DFT results

Sr<sub>2</sub>BN<sub>2</sub>I [P-6m2] was studied in r²SCAN+rVV10 (remark: or more), where its largest principal effective mass of holes equals 50 mₑ.

V2O5 [C2/m] was studied in r²SCAN+rVV10, where its largest principal effective mass of holes equals 10.91 mₑ, its valence-band DOS effective mass equals 8.53 mₑ, its energy separation between the highest and second-highest valence bands at the VBM k-point equals 0.19 eV and its smallest energy separation to the next band among states near the valence band maximum equals 0.02 eV.

Within r²SCAN, Mg3Sn2P4Te [P1] is found to have a largest principal effective mass of holes of 2.11 mₑ, a valence-band DOS effective mass of 1.03 mₑ, an energy separation between the highest and second-highest valence bands at the VBM k-point of 0.09 eV and a smallest energy separation to the next band among states near the valence band maximum of 0.02 eV.

Cs2TiI6 [Fm-3m] was studied in r²SCAN+rVV10, where its largest principal effective mass of holes equals 1.09 mₑ, its valence-band DOS effective mass equals 4.15 mₑ, its energy separation between the highest and second-highest valence bands at the VBM k-point equals 0.00 eV and its smallest energy separation to the next band among states near the valence band maximum equals 0.00 eV.